When an O atom (neighbours Ga at 1.82 Å (which has 4 O), Zn at 1.95 Å (4 O), In at 2.02 Å (6 O), In at 2.61 Å (6 O); 3.82 Å from the defect) at an O vacancy (charge +2; the missing O was bonded to 1 In, 1 Ga and 1 Zn; nearest metals Zn at 2.3 Å, In at 3.3 Å, Ga at 3.3 Å and In at 3.6 Å) in amorphous InGaZnO4 of low density (4.75 g/cm³) (1 eV broadening, energy scale calibrated to ZnO's measured peak) is calculated with r²SCAN with half a core hole (remark: such values missed their lab check; a learned potential made the glass), the E$_{onset}$ (O K-edge, σ = 0.25 Mb) is 532.13 eV, the center of gravity of the O K-edge absorption from 528 to 548 eV is 539.08 eV, the O K-edge XANES peak energy (peak 1 of 4) is 535.3 eV, the absorption peak position E$_{peak}$ at the O K edge (peak 2 of 4) is 538.5 eV, the O K-edge photoabsorption peak location (no. 3 of 4) is 542.7 eV and the energy of the 4th of 4 peaks in the oxygen K-edge X-ray absorption spectrum is 547.3 eV.